Calculated properties

BiB4N4 (space group P2_1/c, No. 14) | HSE06 | calculated minimum direct band gap 0.13 eV | calculated band gap with SOC 0.05 eV
TiTa3N6 (space group R3, No. 146) | r2SCAN | formation energy from the elements -1.27 eV/atom
paramontroseite VO2 (space group Pnma) | r2SCAN+U | theoretical density 4.30 g/cm^3 | electronic DOS g(EF) 0.073 per eV per atom [lab value: density 4 g/cm³ (paramontroseite, orthorhombic)]
ZnP (space group Pbca, No. 61), non-spin-polarized | r2SCAN+rVV10 | calculated minimum direct band gap 1.40 eV